According to PBEsol, SrPb4O5 (No. 12) has a Pb-site bond length averaged over the 6 nearest neighbours of 2.608 angstrom.
According to HSE06, Hf6Co4Cu5Au (No. 38) has a density of states N(E) averaged over approximately EF ± 0.4 eV of 0.397 states/eV per atom.
At the r2SCAN level, Cd2Hf3O8 (C2/m) shows an electron effective mass of 0.42 m0.
According to optPBE-vdW, PdSe (No. 166) has a density of states N(E) averaged over approximately EF ± 0.2 eV of 0.601 states/eV per atom and an average electron speed at the Fermi level of 6.007 10⁵ m/s.
At the SevenNet-0 (machine-learned potential) level, MgMn2C (R3m) shows a C44 of 50.09 GPa, a Hill-averaged Poisson ratio of 0.373, a longitudinal acoustic velocity (polycrystalline average) of 6.854 km/s, a polycrystalline transverse sound velocity of 3.083 km/s and an elastic Debye temperature θD of 453.9 K.
According to PBEsol+DMFT, C10H8Br2I2N2Pd (No. 2) has a maximum PM-phase persistent d-shell moment of 0.000 μ_B and a largest unscreened (instantaneous) d-shell local moment of 0.815 μ_B.
At the HSE06 level, Zr4PtIn3 (No. 123) shows a lowest q = 0 optical phonon frequency ν_opt (minus sign if imaginary) of 51.32 cm⁻¹.
According to TASK, C2N2O6S2 (No. 15) (at 6 gigapascals) (remark: doubtful) has a directionally averaged hole effective mass (harmonic mean) of 4.425 m0.
According to PBEsol, Ti2CoAl3 (No. 65) has a cell length a of 3.788 angstrom, a cell length b of 11.61 angstrom, a c lattice constant of 3.937 angstrom, a mass per unit volume of 4.520 g/cc and a mean NN distance of 2.653 angstrom.
According to PBEsol+DMFT, Fe2NiB (I-4) (+0.5% uniaxial strain along [001]) has a maximum PM-phase persistent d-shell moment of 1.639 μ_B, a largest unscreened (instantaneous) d-shell local moment of 2.293 μ_B and a m*/m_band of 2.982.
According to HSE06, cubic ReO3 (Pm-3m) has a theoretical bandgap of 0.00 eV. Measurements on it find a band gap of 0 eV (metallic, no gap).
According to PET-OMat-S (machine-learned potential), Ti2MoCu (No. 225) has a bulk modulus of 144 GPa.